r²SCAN predicts that Cu3AlSe4 [I-42m] has a G-modulus of 18 GPa and an elastic modulus (E) of 51 GPa.
r²SCAN gives Bi12CuIn3O28 [C2] a G-modulus of 48 GPa and an elastic modulus (E) of 126 GPa.
r²SCAN gives Ti3FeAs2 [P-4m2] a G-modulus of 61 GPa and an elastic modulus (E) of 160 GPa.
r²SCAN gives BiMg2O4 [Fd-3m] a G-modulus of 43 GPa and an elastic modulus (E) of 117 GPa.
r²SCAN gives BiAl2Se4 [P4/nnc] a G-modulus of 19 GPa and an elastic modulus (E) of 45 GPa.
r²SCAN+rVV10 predicts that CaPdGa2 [Cmcm] has a G-modulus of 32 GPa and an elastic modulus (E) of 85 GPa.
r²SCAN gives AgCd2InS4 [Pmn21] a G-modulus of 16 GPa and an elastic modulus (E) of 44 GPa.
r²SCAN predicts that SrCaN [R3m] has a G-modulus of 13 GPa and an elastic modulus (E) of 35 GPa.
r²SCAN gives Mn4FeGe [C2/m] a G-modulus of 62 GPa and an elastic modulus (E) of 153 GPa.
r²SCAN+rVV10 gives Cd5Te4Se [Imm2] a G-modulus of 14 GPa and an elastic modulus (E) of 37 GPa.
r²SCAN gives Hf2ZrC3 [P-3m1] a G-modulus of 187 GPa and an elastic modulus (E) of 445 GPa.
r²SCAN+U gives Ba7CaTi20O36 [P1] a G-modulus of 91 GPa and an elastic modulus (E) of 227 GPa.
r²SCAN+U gives Sr4Ca3HgCo4(PO4)8 [P1] a G-modulus of 38 GPa and an elastic modulus (E) of 98 GPa.
r²SCAN predicts that Ra3Zn2Ga [C2/c] has a G-modulus of 12 GPa and an elastic modulus (E) of 30 GPa.
PBEsol predicts that Hf2Al3 [Fdd2] has a G-modulus of 73 GPa and an elastic modulus (E) of 182 GPa.
r²SCAN+rVV10 gives AgCuIn2Te4 [I-42m] a G-modulus of 17 GPa and an elastic modulus (E) of 46 GPa.